According to r2SCAN+rVV10, tin dioxide (101) [P4_2/mnm]/ScAl3N4(010) [Cm] [wurtzite (11-20)] has a work of separation of 2.58 J/m², a shortest distance across of 1.72 Å and an interface dipole of 1.84 eV. At the r2SCAN+rVV10 level, I-42d AgInS2(110) on I-42d AgAlSe2(110), fit 3 shows a work of separation of 0.60 J/m², a shortest distance across of 2.30 Å and an interface dipole of -0.18 eV. According to r2SCAN+rVV10, Zr3Te(110) [I-4]/Ba4Sb2O(001) [I4/mmm] (remark: this method failed a lab check: work of separation) has a work of separation of 1.31 J/m². At the r2SCAN+rVV10 level, niobium diselenide (0001) [P6_3/mmc]/copper antimony disulfide (001) [Pnma] (remark: this method failed a lab check: work of separation) shows a work of separation of 0.39 J/m². According to r2SCAN+rVV10, tungsten(111) [Im-3m]/arsenic(0001) [R-3m] has a work of separation of 2.81 J/m², a shortest distance across of 2.56 Å and a contact potential of -0.12 eV. According to r2SCAN+rVV10, Fm-3m NdSe(100) on Fm-3m Rb2O(100) (remark: this method failed a lab check: work of separation) has a work of separation of 0.26 J/m². According to r2SCAN+rVV10, the Hf-terminated orthorhombic perovskite-structured strontium hafnate (010)/Pt3Sn(111) interface (remark: this method failed a lab check: a work of adhesion's change between two substrates) has a work of separation of 1.21 J/m², a work of adhesion (at most twice the metal's surface energy) of 1.21 J/m² and a contact angle of 107 degrees. According to r2SCAN+rVV10, the Sr-terminated orthorhombic perovskite-structured strontium zirconate (010)/iridium(111) interface (remark: this method failed a lab check: a work of adhesion's change between two substrates) has a work of separation of 1.12 J/m², a work of adhesion (at most twice the metal's surface energy) of 1.12 J/m² and a contact angle of 128 degrees. At the r2SCAN+rVV10 level, palladium monosilicide (111) [Pnma]/trinickel phosphide (101) [I-4] shows a work of separation of 3.36 J/m², a shortest distance across of 2.18 Å and a contact potential of -0.14 eV. At the r2SCAN+rVV10 level, ScPtSb(100) [F-43m]/magnesium oxide (100) [Fm-3m] shows a work of separation of 0.60 J/m², a shortest distance across of 2.29 Å and an interface dipole of 0.95 eV. At the r2SCAN+rVV10 level, Ba3W2O9(01-12) [R-3c]/titanium dioxide (101) [I4_1/amd] shows a work of separation of 0.65 J/m², a shortest distance across of 1.97 Å and an interface dipole of -1.12 eV. At the r2SCAN+rVV10 level, P-3m1 BaMg2As2(0001) on I4/mmm La2O2Te(101) shows a work of separation of 1.05 J/m², a shortest distance across of 1.97 Å and an interface dipole of 1.78 eV.